[harmonic transition-state theory on r2SCAN+rVV10//rev-vdW-DF2] formation of HF* and Al* from AlF* and H* on Rh(111) (remark: the same calculation in rev-vdW-DF2 missed its lab check on barriers; only an estimate, as no saddle converged; the slab's lower magnetic state isn't used): log10 of the site-normalized forward rate constant in s⁻¹ at unit coverages, 200 °C = -13.2, log10 of the site-normalized forward rate constant in s⁻¹ at unit coverages, 300 °C = -8.5, log10 of the site-normalized forward rate constant in s⁻¹ at unit coverages, 400 °C = -5.1, log10 of the reverse rate constant in s⁻¹ at 300 °C, per site at unit coverages = 12.8
[optB88-vdW//rev-vdW-DF2] H transfer from N2H4* to Me-amd* to form HMe-amd* and NH2NH* on Ir(111), HMe-amd: N,N'-dimethylacetamidine, Me-amd: N,N'-dimethylacetamidinate (remark: not checked against measurements): reaction energy relative to isolated adsorbed species, without coadsorbate interactions = -0.09 eV
[RPBE//r2SCAN+rVV10] TiN(111) + 1 ML O (next-layer N sites) + 1/3 ML H (on O), reaction butanal → C4H7O* + H* (by C-H scission), 0.93 nm² surface unit cell (remark: not checked against measurements): reaction energy to the adsorbed products, relative to the separated reactants = 2.80 eV
[r2SCAN ΔSCF] amorphous 5:1:6 indium-gallium-zinc oxide, Zn atom (neighbours O at 1.94, 1.95, 1.97 and 2.23 Å; nearest metal Zn at 3.03 Å; 2.9 Å from the defect) at interstitial H (charge +1; as a hydroxyl; nearest metals Zn at 2.6 Å, Zn at 2.6 Å, In at 2.6 Å, Zn at 2.8 Å and Zn at 2.8 Å) (remark: not checked against measurements; a learned potential made the glass; includes a lasting rearrangement of the glass; without the cell's charged background, about 0.2 eV higher per unit of positive charge): Zn 2p binding energy relative to the average for zinc in the defect-free film = 0.12 eV
[HSE06 on r2SCAN+rVV10 geometries] freestanding HfO2 membrane with (110) faces and 6 cation layers, derived from the tetragonal P42/nmc polymorph, indexed to lattice parameters 3.6, 3.6 and 5.2 Å, both faces N-substituted, each with 1 × (2 N for 3 O) per 26 Å² cell (remark: not checked against measurements; it may have no barrier to the lower form; only metastable): surface energy γ (mean of both faces, relative to the crystal and free NH3 and H2O at 0 K) = 4.50 J m-2, E − E_ref (ref.: bulk monoclinic P21/c with isolated NH3 and H2O at 0 K) = 1370.4 meV per cation, magnitude of the vacuum-level step across the film = 0.01 eV
[ωB97M-V//ωB97X-D3(BJ)] the gas-phase dissociation SnMe(NMe2)3⁻ → SnMe(NMe2)2 + NMe2⁻ (remark: not checked against measurements): dissociation energy D_0 = 2.12 eV
[HSE06 on r2SCAN geometries] indium zinc oxide (amorphous, 1 In per 5 Zn), In atom (bonded to 6 O; to 5 O without the defect; 2.90 Å from the defect) at interstitial H (charge +1; as a hydroxyl; nearest metals Zn at 2.4 Å, In at 2.8 Å, Zn at 2.8 Å, Zn at 2.8 Å and In at 2.9 Å) (remark: such values missed their lab check, which had only other elements; a learned potential made the glass; includes a lasting rearrangement of the glass): ¹¹⁵In quadrupolar coupling constant C_Q = -281 MHz
[r2SCAN+rVV10] methylated amorphous SiO2 with 2.8 Si-CH3/nm² and 1.4 OH/nm² (model of SiOCH), PCl3 adsorbed, 1.45 nm² surface unit cell (remark: one patch of a glass that a learned potential made; the slab may have a lower form): shortest distance from the molecule's Cl to the surface's H = 2.62 Å, q_Bader of the adsorbed molecule = 0.02 e